Computed values

## cyclo[C(CCH)CHCH(O)CHCHCH](ads) on Mo(111)
rev-vdW-DF2 results
shortest bond from adsorbate C to surface Mo: 2.18 Å
shortest bond from adsorbate O to surface Mo: 1.94 Å
longest C-C bond length within the adsorbate: 1.52 Å
C-O bond length within the adsorbate: 1.42 Å